Compound, Space group, System, Method, Remark, Result, measured
BiNaO6Sc2, R3, -, DFT-PBEsol, -, bulk modulus 121 GPa, -
CuSnSr, P63/mmc, -, PET-MAD-S 1.6 (machine-learned potential), -, formation energy -0.45 eV/atom, -
PdAuNiIn, Pmmm, -, HSEsol+SOC, -, density of states within about 0.2 eV of the Fermi level 0.178 states/eV per atom; mean Fermi velocity 5.802 10⁵ m/s, -
Sr2Hf3S8, C2/m, -, PET-MAD-S 1.6 (machine-learned potential), -, bulk modulus 56 GPa, -
HfW2O8, P-3m1, +0.8% biaxial strain in the (0001) plane, r2SCAN+D3(BJ)-ATM+SOC, -, volume 16.0 Å³/atom, -
SnSe, Fmm2, at 4 GPa, rev-vdW-DF2, -, density of states within about 0.2 eV of the Fermi level 0.229 states/eV per atom; mean Fermi velocity 5.472 10⁵ m/s, -
AlGa3N2P2, Pmm2, -, DFT-PBEsol, -, bulk modulus 120 GPa, -
As2SSeTe, P2/m, -, rVV10, doubtful: the gap is so narrow that the bands may be inverted, mean electron effective mass 0.09 m_e, -
CsKNb2O6, R3m, -, DFT (r2SCAN), -, density 5.333 g/cm³; mean distance to the nearest neighbour 2.063 Å; lattice constant a 5.833 Å; lattice constant c 14.38 Å; mean distance from K to its 12 nearest neighbours 2.928 Å; mean distance from Cs to its 12 nearest neighbours 2.926 Å, -
Ba2CaNbO6, C2/m, -, DFT (r2SCAN), -, lattice constant a 10.40 Å; lattice constant b 5.996 Å; lattice constant c 6.041 Å; density 5.443 g/cm³; mean distance to the nearest neighbour 2.170 Å; β of the conventional cell 125.4 °, -
Ba2BiLaO6, C2/m, -4.5% axial strain in the [010] direction, HSE12, -, "calculated smallest direct gap 4.518 eV; energy relative to the unstrained cell 15.62 meV/atom; uniaxial stress, positive in tension -6.668 GPa", "unstrained Ba2BiLaO6 (monoclinic double perovskite, C2/m): optical gap 1.77 eV (powder, diffuse reflectance)"
alumina (Al2O3), R3m, -, DFT (r2SCAN), -, density 3.751 g/cm³; mean distance to the nearest neighbour 1.864 Å; lattice constant a 3.003 Å; lattice constant c 17.34 Å; mean distance from the Al site to its first shell of neighbours 1.904 Å, "Al2O3 (corundum, R-3c): density 3.99 g/cm³ (ruby)"
HfS3TeZr, P3m1, "(0001) biaxial strain, ε = -1%", DFT (LDA), -, "density of states within about 0.2 eV of the Fermi level 0.285 states/eV per atom; energy relative to the unstrained cell 2.283 meV/atom; mean in-plane stress, positive in tension -1.440 GPa", -
O9Sc4Sr3, R-3m, -, TM, -, formation energy -3.32 eV/atom, -
Ba5O2S4Sr, C2/m, -, hybrid DFT (HSE06), -, formation energy -2.33 eV/atom, -
In4Sc4Ti3Zr, C2/m, -, PET-OMat-S (machine-learned potential), -, transverse speed of sound in a polycrystal 2.735 km/s; elastic Debye temperature 326.1 K, -